Calculated properties

zinc blende GeSi, Bi<sub>Ge</sub> defect, ordered model, q = +1; PBEsol; Bi-Si bond length (4 nearest Si atoms): 2.64 Å; radial force constant k<sub>r</sub> between Bi and each of its 4 nearest Si neighbours: 6.9 eV/Å²